Simulation summary

r2SCAN predicts that Pd3PtGe2 (space group Ibam) has a R(450 nm) of 48 %, a R(550 nm) of 52 %, a R(633 nm) of 62 % and a R(650 nm) of 62 %. r2SCAN+rVV10 gives AgLaSeSrTe2 (space group Cmcm) a bulk modulus K of 44 GPa.